DFT results

Formula	System	Theory	Remark	Result
β-Si3N4(0001) covered with NH2 (6.0 nm⁻²) and NH (6.0 nm⁻²)	band of the antisymmetric N-H stretch of hydrogen-bonded NH2 bonded to Si (the lower in wavenumber of 2 such; 3 modes per cell) at the reacting site after the step N-MoF5* + N2H4 → N-MoF4(NHNH2)* + HF (earlier: MoF6 binds at N-H and loses F as HF; one surface proton had also moved), supercell cross-section 1.5 nm²	rev-vdW-DF2	not checked against measurements; the product may have lower forms	out-of-plane IR intensity per cell 38 km/mol
clean Si(111)-2×2 with adatoms	band of the Si-H stretch of SiH3 bonded to Si (one mode per cell) at the reacting site after the step Si2H6(g) → Si2H5* + H* (at an adatom and the nearest rest atom (bare Si and bare Si)), supercell cross-section 1.5 nm²	rev-vdW-DF2	not checked against measurements; the product may have lower forms	out-of-plane IR intensity per cell 12 km/mol
a-SiO2 surface at a coverage of 4.1 OH/nm²	band of the O-H stretch of hydrogen-bonded OH bonded to Si (the lower in wavenumber of 2 such; one mode per cell), supercell cross-section 1.5 nm²	DFT-PBEsol	not checked against measurements; one small patch, and a learned potential made the glass; rough, from few k-points	IIR per cell (in-plane, x + y) 2700 km/mol
Ge(001)-(2×1):H surface (termination intact outside the sites involved)	band of the rock of SiH3 bonded to Ge (4 modes per cell) at the reacting site after the step Si2H6(g) → SiH3* + SiH3* (at the two atoms of one dimer (bare Ge and bare Ge)), supercell cross-section 2.6 nm²	DFT-PBEsol	not checked against measurements; the product may have lower forms; rough, from few k-points	IIR per cell (in-plane, x + y) 78 km/mol
hydroxylated α-Al2O3(0001) with a bridging OH density of 15.3 nm⁻²	band of the bend of OH bonded to two Al (mixed with the bend of OH bonded to two Al and Mo; the 2nd highest in wavenumber of 4 such; 5 modes per cell) at the reacting site after the step O-H* + O-MoF5* → (O)2MoF4* + HF (earlier: MoF6 binds at O-H and loses F as HF), supercell cross-section 1.4 nm²	DFT-PBEsol	not checked against measurements; the product may have lower forms	out-of-plane IR intensity per cell 34 km/mol